gas-phase dissociation SiHMe2⁺ → SiHMe + CH3⁺ by ωB97M-V//ωB97X-D3(BJ) (remark: not checked against measurements) → dissociation energy at 0 K 5.81 eV
the gas-phase dissociation AlCl2(Me-amd)⁺ → AlCl2⁺ + Me-amd, Me-amd: N,N'-dimethylacetamidinato by ωB97M-V//ωB97X-D3(BJ) (remark: not checked against measurements) → dissociation energy at 0 K 4.78 eV